r2SCAN meta-GGA predicts that zinc-blende ZnS (F-43m) has a computed VBM–CBM gap of 2.71 eV. Experiment gives it a band gap of 3.54 eV (β, 300 K).